Simulation summary

r2SCAN+rVV10 gives scandium monosilicide (001) (Cmcm) on top of yttrium orthoaluminate (001) (Pnma) a shortest distance across of 1.97 Å and an interface dipole of 0.50 eV.
r2SCAN+rVV10 predicts that rhodium silicide (111) (P2_13) on top of SrMg2As2(0001) (P-3m1) has a shortest distance across of 2.55 Å and an interface dipole of 1.39 eV.